Calculated properties

Formula, Symmetry, Case, Method, Remark, Result
adsorbate-free Ru(0001), -, "surface Ru atom (bonded to 9 Ru, and to 2 C of the adsorbate; 0.1 Å above the adsorbate-free surface's top heavy atom; one of 2 alike) beside intact adsorbed thiophene, coverage 0.99 per nm²", PBEsol ΔSCF on r2SCAN+rVV10 geometries, "its lab check passed, but had no case like this; at best metastable, as a reacted form is lower", "core-level Ru 3d5/2 binding energy (from the Fermi level, calibrated to one measured line) 279.74 eV; core-level Ru 3d5/2 binding-energy shift (relative to the substrate's own line) -0.25 eV"
"1T-SnS2 (monolayer, free-standing), defect: F adatom", -, -, HSE06, "the same atoms are lower as another defect; such sites, shapes and spins missed their lab check", "height of the F atom above the sheet's outer atomic plane (charge 0) 0.35 Å; Bader charge of the F atom (charge 0) -0.71 e; net spin moment (charge -1) 0.0 μB; distance from the F atom to its nearest neighbour, Sn (charge -1) 1.93 Å; height of the F atom above the sheet's outer atomic plane (charge -1) 2.38 Å; Bader charge of the F atom (charge -1) -0.74 e"
adsorbate-free Mo(110), -, "C atom (bonded to 3 H and Si, and to Mo of the surface; one of 2 alike) of intact adsorbed SiMe3(NHSiMe3), coverage 0.89 per nm²", r2SCAN on r2SCAN+rVV10 geometries, -, "Bader charge of C (ground state) -0.79 e; Bader charge of C (with the core hole, counting its charge) -1.49 e; adsorbate's gain of Bader electrons with the core hole (which overstates the charge transfer) 0.48"
fifth transition state in the aqueous cleavage of the Si-N bond of Si(NH2)2F-NHSiH3 (a cluster model of silicon nitride) by H2O2 (keeping its O-O bond), -, "3 further explicit waters, etchant at 1 mol/L, associative path; at this point: Si-O forms", B3LYP-D4/C-PCM, -, Si-N distance (bond to the leaving group) 1.721 Å; magnitude of the imaginary frequency 81 cm-1; Si-O distance (forming bond) 3.065 Å; angle between the forming bond and the bond to the leaving group 178 degrees
diffusion of the interstitial O along the Σ5 (210)[001] symmetric tilt grain boundary in CsCl-type NiAl, -, -, r²SCAN, not checked against measurements, segregation energy from the same defect in bulk NiAl (negative if bound) -2.22 eV
amorphous InZnO_x (In/Zn = 1/3), -, "Zn atom (bonded to 5 O at 1.96 to 2.45 Å), defect-free, quenched sample 2", r2SCAN with semicore states, such values missed their lab check; a learned potential made the glass, quadrupole coupling C_Q of ⁶⁷Zn 17.7 MHz
amorphous InGaZnO4 with a low mass density of 5.24 g cm⁻³, -, "In atom (bonded to 5 O at 2.00 to 2.33 Å), defect-free, quenched sample 5", r²SCAN, "such values missed their lab check, which had only other elements; a learned potential made the glass", quadrupole coupling C_Q of ¹¹⁵In -325 MHz; field-gradient asymmetry η 0.33
shandite-type Ni3Sn2S2, R-3m, r2SCAN structure, HSE06 + Boltzmann transport with a constant mean free path, the same calculation in r2SCAN missed its lab check, ordinary weak-field Hall coefficient at 295 K (negative if electron-like) (field along a) -1.70 ×10⁻¹⁰ m³/C; ordinary weak-field Hall coefficient at 295 K (negative if electron-like) (field along c) -2.47 ×10⁻¹⁰ m³/C; ordinary weak-field Hall coefficient at 295 K (negative if electron-like) (averaged over directions) -1.96 ×10⁻¹⁰ m³/C
monoclinic hafnium(IV) oxide, -, "C in an interstitial position, in its lowest form at each charge", DD-r2SCAN, not checked against measurements, "relaxation volume (charge +4, Fermi level at the valence band top) -1.3 Å³; relaxation volume (charge +4, Fermi level at the conduction band bottom) 3.7 Å³; slope of the formation energy with tensile biaxial strain in the (001) plane (charge +4, Fermi level at the valence band top) -95 meV/%; slope of the formation energy with tensile strain under uniaxial stress along [100] (charge +4, Fermi level at the valence band top) 188 meV/%"
iridium, Fm-3m, "Ir self-interstitial, Ir-Ir dumbbell on Ir's site, oriented about ⟨100⟩", RPBE + dilute-defect thermodynamics with r2SCAN vibrations, not checked against measurements, log10 of the equilibrium concentration per lattice site at 400 °C -51.1
diamond cubic Si, Fd-3m, "Zn on Si's site next to interstitial Cu, charge 0, spin 1/2, about Cs symmetry, nucleus: Si with 4 Si at 2.36 to 2.37 Å, 3.82 Å from the atom with the most spin, mean of 2 alike", DD-PBE0 on HSE06 geometries, the isotropic part lacks core polarization, isotropic ²⁹Si hyperfine coupling a -10.6 MHz; axial ²⁹Si hyperfine coupling b (A∥ = a + 2b) -3.89 MHz
NH3 adsorbate on the Al/Ir-terminated IrAl(110) facet, -, -, r2SCAN+rVV10//rev-vdW-DF2, the same calculation in rev-vdW-DF2 missed its lab check, adsorption energy (negative if bound) -1.10 eV
isolated Si⁰–Rb⁰ atom pair, -, "lowest electronic state found, relative to the separate atoms", scalar-relativistic CCSD(T), not checked against measurements, interaction energy (0.7 Å apart) 365.7 eV; interaction energy (0.8 Å apart) 237.9 eV; interaction energy (0.9 Å apart) 162.6 eV; interaction energy (1 Å apart) 113.1 eV; interaction energy (1.1 Å apart) 77.97 eV; interaction energy (1.2 Å apart) 53.37 eV
monoclinic gallium sesquioxide, -, "Li-for-Ga substitution, on the Ga site with 4 O neighbours at a mean 1.84 Å, net spin 2 μB at charge 0 and 1 μB at charge -1", HSE06, such values missed their lab check, emission width at 0 K (electron capture at charge 0) 0.49 eV
Ce-doped tetragonal ZrO2 (P42/nmc) with 9.38% of the cation sites substituted, -, "stress-free, one quasi-random Zr29Ce3O64 cell", HSE06, not checked against measurements, computed band gap (counting any defect levels) 4.26 eV
isolated K⁰–Ba⁰ atom pair, -, "lowest electronic state found, head-on collision, by centre-of-mass energy", scalar-relativistic PBE0, not checked against measurements, distance of closest approach (at 1000 eV) 0.606 Å; distance of closest approach (at 3000 eV) 0.4155 Å